Ga<sub>2</sub>Al<sub>2</sub>P<sub>2</sub>AsSb [Cm], -1% (100) biaxial strain by HSE06@PBE → calculated band gap E<sub>g</sub> 1.26 eV